Relaxed structures from a DFT study of a neutral N atom on Si's site in clean Si(001)-2×1, with its top layer of Sb

They can include metastable forms and reference structures, such as a clean host or a free molecule. Learned potentials proposed many of the starting structures, and made any amorphous part.

A slab (H32NSb16Si207, net moment 1 μB), relaxed in r2SCAN+rVV10 with the first 64 atoms held:
256
Lattice="15.3748 0 0 0 15.3748 0 0 0 32.5" pbc="T T F"
H 1.133 1.922 6
H 2.711 1.922 6
H 4.977 1.922 6
H 6.554 1.922 6
H 8.82 1.922 6
H 10.398 1.922 6
H 12.664 1.922 6
H 14.242 1.922 6
H 1.133 5.766 6
H 2.711 5.766 6
H 4.977 5.766 6
H 6.554 5.766 6
H 8.82 5.766 6
H 10.398 5.766 6
H 12.664 5.766 6
H 14.242 5.766 6
H 1.133 9.609 6
H 2.711 9.609 6
H 4.977 9.609 6
H 6.554 9.609 6
H 8.82 9.609 6
H 10.398 9.609 6
H 12.664 9.609 6
H 14.242 9.609 6
H 1.133 13.453 6
H 2.711 13.453 6
H 4.977 13.453 6
H 6.554 13.453 6
H 8.82 13.453 6
H 10.398 13.453 6
H 12.664 13.453 6
H 14.242 13.453 6
Si 0 1.922 6.968
Si 3.844 1.922 6.968
Si 7.687 1.922 6.968
Si 11.531 1.922 6.968
Si 0 5.766 6.968
Si 3.844 5.766 6.968
Si 7.687 5.766 6.968
Si 11.531 5.766 6.968
Si 0 9.609 6.968
Si 3.844 9.609 6.968
Si 7.687 9.609 6.968
Si 11.531 9.609 6.968
Si 0 13.453 6.968
Si 3.844 13.453 6.968
Si 7.687 13.453 6.968
Si 11.531 13.453 6.968
Si 0 0 8.327
Si 3.844 0 8.327
Si 7.687 0 8.327
Si 11.531 0 8.327
Si 0 3.844 8.327
Si 3.844 3.844 8.327
Si 7.687 3.844 8.327
Si 11.531 3.844 8.327
Si 0 7.687 8.327
Si 3.844 7.687 8.327
Si 7.687 7.687 8.327
Si 11.531 7.687 8.327
Si 0 11.531 8.327
Si 3.844 11.531 8.327
Si 7.687 11.531 8.327
Si 11.531 11.531 8.327
Si 1.922 0 9.675
Si 5.768 0 9.683
Si 9.607 0 9.677
Si 13.453 0 9.681
Si 1.922 3.843 9.673
Si 13.453 3.843 9.679
Si 5.785 3.875 9.709
Si 9.589 3.876 9.704
Si 1.922 7.687 9.672
Si 5.764 7.688 9.682
Si 9.611 7.687 9.676
Si 13.453 7.687 9.677
Si 1.922 11.531 9.673
Si 5.785 11.5 9.708
Si 9.59 11.498 9.704
Si 13.453 11.532 9.679
Si 1.924 1.923 11.024
Si 5.77 1.932 11.033
Si 9.606 1.932 11.021
Si 13.452 1.923 11.036
Si 1.923 5.767 11.021
Si 13.452 5.767 11.031
Si 1.924 9.608 11.021
Si 13.452 9.608 11.031
Si 5.77 13.443 11.033
Si 9.606 13.443 11.021
Si 1.924 13.452 11.024
Si 13.452 13.452 11.036
Si 5.812 5.817 11.097
Si 9.56 5.819 11.089
Si 5.812 9.559 11.097
Si 9.561 9.556 11.089
Si 0.007 1.922 12.381
Si 3.842 1.925 12.381
Si 11.521 1.925 12.381
Si 7.695 1.969 12.38
Si 0.007 5.766 12.377
Si 3.842 5.772 12.373
Si 11.52 5.772 12.373
Si 0.007 9.609 12.377
Si 3.842 9.603 12.373
Si 11.52 9.603 12.373
Si 3.842 13.45 12.381
Si 7.695 13.406 12.38
Si 11.521 13.45 12.381
Si 0.007 13.452 12.381
Si 7.69 6.023 12.56
Si 7.69 9.353 12.559
Si 0.011 0 13.734
Si 3.838 0 13.731
Si 7.699 0 13.72
Si 11.519 0 13.731
Si 0.011 3.845 13.732
Si 3.843 3.85 13.73
Si 7.697 3.938 13.729
Si 11.514 3.85 13.731
Si 0.011 7.687 13.728
Si 3.936 7.687 13.721
N 7.689 7.686 13.714
Si 11.428 7.687 13.72
Si 7.697 11.437 13.729
Si 0.011 11.529 13.732
Si 3.843 11.525 13.73
Si 11.514 11.525 13.731
Si 6.038 7.686 14.857
Si 9.347 7.687 14.899
Si 13.409 7.687 15.047
Si 1.925 0 15.105
Si 5.773 0 15.059
Si 9.604 0 15.101
Si 13.452 0 15.064
Si 1.928 3.846 15.101
Si 5.777 3.845 15.063
Si 9.599 3.846 15.104
Si 13.449 3.846 15.06
Si 1.972 7.688 15.086
Si 1.928 11.529 15.101
Si 5.777 11.529 15.063
Si 9.599 11.529 15.104
Si 13.45 11.528 15.06
Si 5.831 5.819 16.321
Si 5.831 9.555 16.321
Si 5.774 1.921 16.405
Si 13.452 1.924 16.406
Si 9.548 5.819 16.38
Si 13.446 5.774 16.396
Si 9.547 9.555 16.379
Si 13.445 9.6 16.396
Si 5.774 13.454 16.405
Si 13.452 13.451 16.406
Si 1.927 1.924 16.465
Si 9.604 1.921 16.464
Si 1.933 5.775 16.454
Si 1.933 9.6 16.454
Si 1.927 13.451 16.465
Si 9.604 13.453 16.464
Si 3.919 5.803 17.729
Si 11.521 5.802 17.73
Si 3.919 9.571 17.729
Si 11.52 9.573 17.73
Si 3.883 1.923 17.786
Si 7.658 1.921 17.796
Si 11.557 1.924 17.785
Si 15.346 1.924 17.787
Si 7.657 5.764 17.781
Si 15.346 5.774 17.775
Si 7.657 9.61 17.781
Si 15.346 9.6 17.775
Si 3.883 13.451 17.786
Si 7.658 13.454 17.796
Si 11.557 13.45 17.785
Si 15.346 13.45 17.787
Si 3.895 0 19.143
Si 11.571 0 19.141
Si 15.335 0 19.14
Si 7.645 3.847 19.144
Si 3.915 3.871 19.104
Si 11.551 3.87 19.105
Si 15.335 3.853 19.133
Si 3.902 7.687 19.13
Si 7.646 7.687 19.138
Si 11.563 7.687 19.128
Si 15.335 7.687 19.139
Si 3.915 11.503 19.104
Si 7.646 11.527 19.143
Si 11.551 11.504 19.105
Si 15.335 11.521 19.133
Si 7.647 0 19.151
Si 1.927 -0.001 20.404
Si 9.612 0 20.416
Si 9.61 3.849 20.408
Si 1.942 3.861 20.379
Si 1.931 7.687 20.398
Si 9.607 7.687 20.411
Si 1.941 11.513 20.379
Si 9.61 11.525 20.408
Si 5.768 0 20.591
Si 13.453 0 20.576
Si 5.767 3.85 20.582
Si 13.438 3.861 20.553
Si 5.772 7.687 20.585
Si 13.448 7.688 20.57
Si 5.767 11.525 20.582
Si 13.438 11.514 20.553
Si 1.936 1.935 21.709
Si 9.613 1.926 21.733
Si 1.931 5.767 21.724
Si 9.61 5.767 21.737
Si 1.931 9.606 21.724
Si 9.61 9.607 21.737
Si 1.936 13.438 21.709
Si 9.613 13.448 21.733
Si 5.767 1.927 21.976
Si 13.447 1.935 21.951
Si 5.77 5.768 21.98
Si 13.45 5.768 21.964
Si 5.769 9.607 21.98
Si 13.45 9.607 21.964
Si 5.768 13.448 21.976
Si 13.447 13.44 21.95
Si 0.113 1.939 23.159
Si 3.731 1.926 23.189
Si 7.803 1.927 23.195
Si 11.425 1.925 23.191
Si 0.113 5.765 23.179
Si 3.733 5.767 23.196
Si 7.802 5.766 23.202
Si 11.423 5.767 23.195
Si 0.113 9.61 23.178
Si 3.733 9.606 23.196
Si 7.802 9.609 23.202
Si 11.423 9.606 23.195
Si 0.113 13.436 23.159
Si 3.731 13.448 23.189
Si 7.803 13.447 23.195
Si 11.426 13.449 23.19
Sb 0.424 0 24.829
Sb 3.373 -0.001 24.864
Sb 8.137 0 24.873
Sb 11.088 -0.001 24.871
Sb 0.446 3.843 24.865
Sb 3.397 3.843 24.877
Sb 8.146 3.843 24.885
Sb 11.099 3.844 24.878
Sb 0.434 7.687 24.863
Sb 3.384 7.687 24.881
Sb 8.135 7.688 24.886
Sb 11.087 7.687 24.882
Sb 0.446 11.531 24.864
Sb 3.397 11.53 24.877
Sb 8.147 11.531 24.885
Sb 11.099 11.53 24.878

A slab (H32NSb16Si207, net moment 1 μB), relaxed in r2SCAN+rVV10 with the first 64 atoms held:
256
Lattice="15.3748 0 0 0 15.3748 0 0 0 32.5" pbc="T T F"
H 1.133 1.922 6
H 2.711 1.922 6
H 4.977 1.922 6
H 6.554 1.922 6
H 8.82 1.922 6
H 10.398 1.922 6
H 12.664 1.922 6
H 14.242 1.922 6
H 1.133 5.766 6
H 2.711 5.766 6
H 4.977 5.766 6
H 6.554 5.766 6
H 8.82 5.766 6
H 10.398 5.766 6
H 12.664 5.766 6
H 14.242 5.766 6
H 1.133 9.609 6
H 2.711 9.609 6
H 4.977 9.609 6
H 6.554 9.609 6
H 8.82 9.609 6
H 10.398 9.609 6
H 12.664 9.609 6
H 14.242 9.609 6
H 1.133 13.453 6
H 2.711 13.453 6
H 4.977 13.453 6
H 6.554 13.453 6
H 8.82 13.453 6
H 10.398 13.453 6
H 12.664 13.453 6
H 14.242 13.453 6
Si 0 1.922 6.968
Si 3.844 1.922 6.968
Si 7.687 1.922 6.968
Si 11.531 1.922 6.968
Si 0 5.766 6.968
Si 3.844 5.766 6.968
Si 7.687 5.766 6.968
Si 11.531 5.766 6.968
Si 0 9.609 6.968
Si 3.844 9.609 6.968
Si 7.687 9.609 6.968
Si 11.531 9.609 6.968
Si 0 13.453 6.968
Si 3.844 13.453 6.968
Si 7.687 13.453 6.968
Si 11.531 13.453 6.968
Si 0 0 8.327
Si 3.844 0 8.327
Si 7.687 0 8.327
Si 11.531 0 8.327
Si 0 3.844 8.327
Si 3.844 3.844 8.327
Si 7.687 3.844 8.327
Si 11.531 3.844 8.327
Si 0 7.687 8.327
Si 3.844 7.687 8.327
Si 7.687 7.687 8.327
Si 11.531 7.687 8.327
Si 0 11.531 8.327
Si 3.844 11.531 8.327
Si 7.687 11.531 8.327
Si 11.531 11.531 8.327
Si 1.925 0 9.676
Si 5.774 0 9.69
Si 9.608 0 9.682
Si 13.456 0 9.684
Si 1.923 3.839 9.672
Si 13.455 3.844 9.682
Si 5.776 3.851 9.688
Si 9.588 3.892 9.721
Si 1.921 7.687 9.673
Si 5.756 7.688 9.669
Si 9.615 7.687 9.673
Si 13.454 7.687 9.681
Si 1.923 11.536 9.672
Si 5.776 11.524 9.688
Si 9.588 11.482 9.721
Si 13.455 11.531 9.682
Si 1.939 1.921 11.028
Si 5.789 1.931 11.042
Si 9.621 1.938 11.027
Si 13.467 1.923 11.04
Si 1.912 5.761 11.015
Si 5.766 5.785 11.041
Si 13.446 5.767 11.038
Si 1.912 9.614 11.015
Si 5.766 9.59 11.041
Si 13.446 9.608 11.038
Si 5.789 13.444 11.042
Si 9.621 13.437 11.027
Si 1.939 13.453 11.028
Si 13.466 13.452 11.04
Si 9.545 5.849 11.119
Si 9.545 9.526 11.119
Si 0.025 1.922 12.387
Si 3.859 1.924 12.386
Si 11.54 1.927 12.389
Si 7.719 1.995 12.394
Si 0.008 5.764 12.383
Si 3.829 5.766 12.363
Si 11.525 5.778 12.396
Si 0.008 9.61 12.383
Si 3.829 9.609 12.363
Si 11.525 9.597 12.396
Si 7.718 13.38 12.394
Si 11.54 13.448 12.389
Si 0.025 13.453 12.387
Si 3.859 13.45 12.386
Si 7.587 6.093 12.512
Si 7.587 9.282 12.512
N 7.271 7.688 13.384
Si 0.039 0 13.742
Si 3.865 0 13.738
Si 7.731 0 13.727
Si 11.549 0 13.74
Si 0.038 3.845 13.74
Si 3.866 3.851 13.733
Si 11.547 3.851 13.744
Si 7.719 3.996 13.74
Si 0.071 7.687 13.734
Si 3.896 7.688 13.708
Si 7.72 11.378 13.74
Si 0.038 11.53 13.74
Si 3.866 11.523 13.733
Si 11.547 11.524 13.744
Si 11.591 7.687 13.755
Si 6.024 7.687 14.733
Si 1.956 0 15.114
Si 5.806 0 15.064
Si 9.639 0 15.114
Si 13.484 0 15.076
Si 1.959 3.846 15.11
Si 5.804 3.844 15.068
Si 13.485 3.845 15.076
Si 9.637 3.864 15.117
Si 1.995 7.687 15.103
Si 13.528 7.687 15.084
Si 1.959 11.529 15.11
Si 5.804 11.53 15.068
Si 9.637 11.511 15.117
Si 13.486 11.53 15.076
Si 9.789 7.687 15.219
Si 5.908 5.84 16.284
Si 5.908 9.534 16.284
Si 5.816 1.921 16.411
Si 13.494 1.923 16.423
Si 13.519 5.765 16.426
Si 13.519 9.61 16.426
Si 5.816 13.454 16.411
Si 13.494 13.452 16.423
Si 1.966 1.924 16.476
Si 9.646 1.929 16.47
Si 1.99 5.772 16.468
Si 9.694 5.757 16.509
Si 1.99 9.603 16.468
Si 9.694 9.618 16.509
Si 9.646 13.446 16.47
Si 1.966 13.451 16.476
Si 3.997 5.814 17.716
Si 3.997 9.561 17.716
Si 0.016 1.923 17.805
Si 3.928 1.924 17.793
Si 7.703 1.923 17.803
Si 11.603 1.925 17.804
Si 0.041 5.767 17.805
Si 7.72 5.774 17.783
Si 11.645 5.761 17.83
Si 0.041 9.608 17.805
Si 7.72 9.601 17.783
Si 11.645 9.614 17.83
Si 11.603 13.449 17.804
Si 0.016 13.451 17.805
Si 3.928 13.451 17.793
Si 7.703 13.452 17.803
Si 3.982 3.879 19.101
Si 7.703 3.853 19.146
Si 3.964 7.687 19.132
Si 3.981 11.495 19.101
Si 7.703 11.522 19.146
Si 0.01 0 19.16
Si 3.944 0 19.152
Si 7.698 0 19.159
Si 11.622 0 19.158
Si 0.023 3.846 19.161
Si 11.645 3.837 19.176
Si 0.02 7.687 19.163
Si 7.708 7.687 19.151
Si 11.642 7.687 19.175
Si 0.023 11.529 19.161
Si 11.645 11.538 19.176
Si 1.983 0 20.42
Si 9.662 0 20.431
Si 9.668 3.849 20.424
Si 2.013 3.862 20.392
Si 1.998 7.687 20.411
Si 9.669 7.687 20.431
Si 2.013 11.512 20.391
Si 9.668 11.526 20.424
Si 5.821 0 20.598
Si 13.506 0 20.602
Si 13.524 3.84 20.614
Si 5.829 3.851 20.587
Si 5.831 7.687 20.593
Si 13.521 7.687 20.615
Si 5.829 11.524 20.587
Si 13.524 11.535 20.614
Si 2.002 1.936 21.726
Si 1.995 5.768 21.74
Si 1.995 9.607 21.74
Si 2.002 13.438 21.726
Si 9.668 1.926 21.751
Si 9.671 5.766 21.756
Si 9.671 9.609 21.756
Si 9.668 13.449 21.751
Si 5.828 1.928 21.982
Si 13.519 1.918 22.001
Si 5.831 5.767 21.988
Si 13.519 5.764 22.005
Si 5.831 9.608 21.988
Si 13.519 9.611 22.005
Si 5.828 13.446 21.982
Si 13.519 13.456 22.001
Si 0.193 1.93 23.195
Si 3.799 1.926 23.202
Si 7.858 1.926 23.209
Si 11.478 1.924 23.214
Si 0.187 5.765 23.207
Si 3.798 5.766 23.208
Si 7.861 5.766 23.215
Si 11.48 5.765 23.219
Si 0.187 9.61 23.207
Si 3.798 9.609 23.208
Si 7.861 9.609 23.215
Si 11.48 9.61 23.219
Si 0.193 13.445 23.195
Si 3.799 13.448 23.202
Si 7.858 13.449 23.209
Si 11.478 13.45 23.214
Sb 0.535 0 24.868
Sb 3.477 0 24.879
Sb 8.185 0 24.889
Sb 11.134 0 24.894
Sb 0.52 3.842 24.89
Sb 3.466 3.843 24.89
Sb 8.191 3.843 24.898
Sb 11.14 3.843 24.901
Sb 0.522 7.687 24.89
Sb 3.468 7.687 24.892
Sb 8.193 7.687 24.899
Sb 11.141 7.687 24.901
Sb 0.52 11.532 24.89
Sb 3.466 11.531 24.891
Sb 8.191 11.532 24.898
Sb 11.14 11.532 24.901
